r2SCAN+rVV10 predicts that monoclinic BiErTl2S4 (P2/m) has a ΔHf of -1.12 eV per atom.

r2SCAN gives CaAg2Au (P21/c) a ΔHf of -0.39 eV per atom.

r2SCAN+rVV10 predicts that orthorhombic TiUTlTe5 (Pmma) has a ΔHf of -0.74 eV per atom.

r2SCAN+rVV10 gives TlYMgCl6 (P-31c) a ΔHf of -2.21 eV per atom.

r2SCAN gives orthorhombic ScTlSb2O8 (Cmmm) a ΔHf of -1.86 eV per atom.

r2SCAN gives Li2UV2Se6 (C2/m) a ΔHf of -1.29 eV per atom.

r2SCAN predicts that orthorhombic Al5Rh6Ni (Cmmm) has a ΔHf of -0.99 eV per atom.

r2SCAN predicts that hexagonal GaAgHf (P-6m2) has a ΔHf of -0.26 eV per atom.